Simulation summary

compound; symmetry; case; theory; remark; result
orthorhombic BiGeScSe2Te2; Pmm2, #25; -; DFT-PBEsol; doubtful: it includes the strain energy of another functional's geometry; ΔEf -0.5 eV atom⁻¹
WP; -; (100) film, about 11 Å thick; DFT-PBE; -; DOS near EF (about ±0.2 eV) 0.465 states/eV per atom